First-principles data

1. rhombohedral strontium cyanate (space group R3c), F_O, site 18b at 0.17 0.42 0.54, in equilibrium with the phases into which the crystal would decompose: r²SCAN with HSE06 band edges (remark: further charges may be stable) energy of defect formation with the Fermi level at the gap centre 2.34 eV
2. tetragonal SiS2 (space group I-42d), Si on S's site, in the growth that favours it most: r²SCAN with HSE06 band edges (remark: further charges may be stable) energy of defect formation with the Fermi level at the gap centre 2.64 eV
3. cubic ordered GaAs0.25P0.75 (space group P-43m), C_P, in the growth that favours it most: r²SCAN with HSE06 band edges energy of defect formation with the Fermi level at the gap centre 1.29 eV
4. wurtzstannite copper zinc tin sulphide, V_S, site 4b at 0.24 0.16 0.36, in the growth that favours it most: r²SCAN with HSE06 band edges (remark: further charges may be stable) energy of defect formation with the Fermi level at the gap centre 1.12 eV
5. orthorhombic tritantalum pentanitride (space group Cmcm), O_N, site 8f at 0 0.05 0.12, in equilibrium with the phases into which the crystal would decompose: r²SCAN with HSE06 band edges energy of defect formation with the Fermi level at the gap centre -0.76 eV
6. α-zinc diphosphide, Ge_P, site 8b at 0.18 0.7 0.44, in the growth that favours it most: r²SCAN with HSE06 band edges energy of defect formation with the Fermi level at the gap centre 1.01 eV
7. monoclinic CdZn2S3 (space group Cc), V_Zn, site 4a at 0.0 0.25 0.5, in the growth that favours it most: r²SCAN with HSE06 band edges energy of defect formation with the Fermi level at the gap centre 1.63 eV
8. LaGaOS2 (space group Pbcm), F on S's site, site 4d at 0.34 0.51 0.25, in the growth that favours it most: r²SCAN with HSE06 band edges energy of defect formation with the Fermi level at the gap centre 0.86 eV